DFT results

When wurtzite ZnO with Mn on 16.7% of the cation sites (stress-free, one quasi-random Zn40Mn8O48 cell) is calculated with HSE06 (remark: not checked against measurements), the thickness coupling coefficient kt² is 7.6 %.
We ran r2SCAN on wurtzite AlN:Mg,Hf (25 cation% Mg, 25 cation% Hf, dopants filling adjacent basal cation planes sequentially) (relaxed lattice, Al24Mg12Hf12N48 simulation cell) (remark: the same calculation in r2SCAN+rVV10 missed its lab check) and found that its thickness coupling coefficient kt² is 8.3 %.
We ran r2SCAN+rVV10 on wurtzite BeO with Zn on 25% of the cation sites (stress-free, one quasi-random Be36Zn12O48 cell) (remark: not checked against measurements) and found that its thickness coupling coefficient kt² is 1.3 %.